With DFT-PBEsol, we obtain for Heusler MnCo2Sn a calculated VBM–CBM gap of 0.00 eV.

Calculations on Sr3Ga2Cu2O5Se2 (I4/mmm) (+1% uniaxial strain along [100]) with DFT-r2SCAN yield a calculated VBM–CBM gap of 0.21 eV.